DFT results

[DFT (r2SCAN)] one additional Ar atom incorporated in an amorphous WSi2 matrix, in one cell, at the highest saddle of the easiest endless path, with nearby atoms W 2.53, Si 2.72, Si 2.76, W 2.78 Å away (remark: a learned potential made the glass; no mode is imaginary here, as the unstable one also moves the host): lowest of the three normal-mode frequencies of argon in a rigid host = 161 cm-1, ν2 of Ar (fixed host, ν1 ≤ ν2 ≤ ν3) = 228 cm-1, Ar vib. freq. (highest of 3, fixed host) = 261 cm-1